DFT results

Compound, Symmetry, Theory, Remark, Total energy with respect to the P-4m2 configuration with 100% unlike-atom pairs [meV atom⁻¹]
Mg2HfZrRh2Ga2, "Fmm2, orthorhombic", hybrid DFT (HSE06), doubtful: it includes the strain energy of another functional's geometry, 24.74